DFT results

formula, symmetry, functional, remark, directionally averaged hole effective mass (harmonic mean) [m₀]
Ta3NbN4, C2, r²SCAN, -, 0.185
Pb4SnSe4Te, No. 160, rev-vdW-DF2, doubtful: the gap is so narrow that the bands may be inverted, 0.102
BaSr2PAs, No. 99, PBE, -, 3.033
LuTaO4, No. 65, SCAN, doubtful, 1.451